DFT results

1. HCOO* on Ir(111) at an EtCp precoverage of 1.2 nm⁻², 1.61 nm² cell: rev-vdW-DF2 d(O_ads–Ir_surf), shortest 2.13 Å, d_O–C of the adsorbed species 1.27 Å, d_C–H of the adsorbed species 1.11 Å